{"compound": "B4 zinc oxide", "system": "N substitutional on O, neutral, 1 unpaired electron", "method": "r2SCAN", "displacement of N from the lattice site [Å]": 0.00}